Calculated properties

Q: What does r2SCAN give for (Mg, Si)-codoped w-AlN with Mg on 8.33% and Si on 8.33% of cation sites ((0001) film, equibiaxial strain -2%, one SQS realization (Al₄₀Mg₄Si₄N₄₈), lowest unconstrained path found for polarization switching in 48 f.u.) (remark: not checked against measurements)?
A: The ferroelectric switching energy barrier is 85.8 meV per formula unit.

Task: estimate the LDA result for wurtzite GaN with Cr on 4.17% of the cation sites (stress-free, one quasi-random Ga46Cr2N48 cell, lowest unconstrained path found for polarization reversal in 48 formula units) (remark: not checked against measurements).
Answer: ferroelectric switching energy barrier 113.4 meV per formula unit

Task: estimate the LDA result for polar o-HfO₂ co-doped on the cation sublattice with Ba (3.12%) and Nb (6.25%) (zero stress, single Hf₂₉Nb₂BaO₆₄ SQS, lowest-energy unconstrained switching path found, 32 f.u. reversed) (remark: not checked against measurements; the saddle is unconfirmed).
Answer: ferroelectric switching energy barrier 56.5 meV per formula unit

Task: estimate the HSE06 on r2SCAN+rVV10 geometries result for polar o-Hf₀.₅Zr₀.₅O₂ co-doped on the cation sublattice with Y (3.12%) and P (3.12%) (fully relaxed, one Hf₁₅Zr₁₅YPO₆₄ SQS, uniform switching through the tetragonal P4_2/nmc structure) (remark: not checked against measurements; probably an upper bound).
Answer: ferroelectric switching energy barrier 31.0 meV per formula unit